Calculated properties

crystal; space group; case; method; remark; result
RhAl (rhodium aluminide); Pm-3m, cubic; V_Rh–C complex, C next to 4 Al and 1 Rh; PBEsol on rescaled r2SCAN geometries; not checked against measurements; "ZPE-uncorrected E_bind(C_i–vacancy) with attraction taken as positive 1.19 eV; E_b(C–vacancy) for interstitial C (positive = bound, incl. r²SCAN ZPE) 1.21 eV"
TiSi2; Fddd; C trapped at a vacancy of Ti, C next to 4 Si; r2SCAN+rVV10 on rescaled r2SCAN geometries; not checked against measurements; "ZPE-uncorrected E_bind(C_i–vacancy) with attraction taken as positive 0.61 eV; E_b(C–vacancy) for interstitial C (positive = bound, incl. r²SCAN ZPE) 0.60 eV"
NiAl (nickel monoaluminide); Pm-3m, cubic; V_Al–C complex, C next to 5 Ni and 1 Al, host Ni displaced off the lattice sites; RPBE on rescaled r2SCAN geometries; "not checked against measurements; the lone vacancy reconstructs, with one Ni atom moved from its own site to a site of Al"; "ZPE-uncorrected E_bind(C_i–vacancy) with attraction taken as positive 1.13 eV; E_b(C–vacancy) for interstitial C (positive = bound, incl. r²SCAN ZPE) 1.14 eV"
OsAl; Pm-3m, cubic; V_Al–C complex, C next to 4 Os and 1 Al; r²SCAN; "not checked against measurements; the lone vacancy reconstructs, with one Os atom moved from its own site to a site of Al"; "ZPE-uncorrected E_bind(C_i–vacancy) with attraction taken as positive 0.72 eV; vacancy trapping energy of interstitial carbon with zero-point correction (positive when trapping is favorable) 0.74 eV"
Ni3Si (trinickel silicide); Pm-3m, cubic; V_Si–C complex, C next to 4 Ni; RPBE on rescaled r2SCAN geometries; not checked against measurements; "ZPE-uncorrected E_bind(C_i–vacancy) with attraction taken as positive 0.62 eV; E_b(C–vacancy) for interstitial C (positive = bound, incl. r²SCAN ZPE) 0.67 eV"
Ti2N (dititanium nitride); P42/mnm, tetragonal; V_Ti–C complex, C next to 6 Ti and 1 N; RPBE on rescaled r2SCAN geometries; "not checked against measurements; the lowest interstitial has a host atom off its site, which may take a high barrier to reach; in the undisturbed crystal it would dissolve less, bind to vacancies much more strongly and perhaps move faster"; "ZPE-uncorrected E_bind(C_i–vacancy) with attraction taken as positive 0.15 eV; E_b(C–vacancy) for interstitial C (positive = bound, incl. r²SCAN ZPE) 0.15 eV"
Cu (copper); Fm-3m, cubic; vacancy-trapped carbon, C next to 5 Cu; RPBE on rescaled r2SCAN geometries; not checked against measurements; "ZPE-uncorrected E_bind(C_i–vacancy) with attraction taken as positive 0.03 eV; E_b(C–vacancy) for interstitial C (positive = bound, incl. r²SCAN ZPE) 0.05 eV"
Ni3Al (trinickel aluminide); Pm-3m, cubic; V_Al–C complex, C next to 6 Ni; r²SCAN; "not checked against measurements; run without spin, though r2SCAN would give the crystal moments"; "ZPE-uncorrected E_bind(C_i–vacancy) with attraction taken as positive 0.19 eV; vacancy trapping energy of interstitial carbon with zero-point correction (positive when trapping is favorable) 0.19 eV"
RuAl (ruthenium aluminide); Pm-3m, cubic; V_Ru–C complex, C next to 2 Al and 3 Ru; r²SCAN; "not checked against measurements; a site further from the vacancy may bind it more"; "ZPE-uncorrected E_bind(C_i–vacancy) with attraction taken as positive 0.03 eV; vacancy trapping energy of interstitial carbon with zero-point correction (positive when trapping is favorable) 0.03 eV"
IrSi; Pnma; C trapped at a vacancy of Si, C next to 4 Ir; PBEsol on rescaled r2SCAN geometries; not checked against measurements; "ZPE-uncorrected E_bind(C_i–vacancy) with attraction taken as positive 2.04 eV; E_b(C–vacancy) for interstitial C (positive = bound, incl. r²SCAN ZPE) 2.06 eV"
Ti (titanium); P63/mmc, hexagonal; vacancy-trapped carbon, C next to 6 Ti; RPBE on rescaled r2SCAN geometries; "not checked against measurements; a site further from the vacancy may bind it more"; "ZPE-uncorrected E_bind(C_i–vacancy) with attraction taken as positive -0.01 eV; E_b(C–vacancy) for interstitial C (positive = bound, incl. r²SCAN ZPE) -0.01 eV"
Ni2Al3; P-3m1, trigonal; V_Al–C complex, the lowest of the inequivalent Al sites, C next to 4 Ni and 1 Al; r2SCAN+rVV10 on rescaled r2SCAN geometries; not checked against measurements; "ZPE-uncorrected E_bind(C_i–vacancy) with attraction taken as positive 1.71 eV; E_b(C–vacancy) for interstitial C (positive = bound, incl. r²SCAN ZPE) 1.77 eV"
W (tungsten); Im-3m, cubic; vacancy-trapped carbon, C next to 5 W; RPBE on rescaled r2SCAN geometries; not checked against measurements; "ZPE-uncorrected E_bind(C_i–vacancy) with attraction taken as positive 1.98 eV; E_b(C–vacancy) for interstitial C (positive = bound, incl. r²SCAN ZPE) 2.00 eV"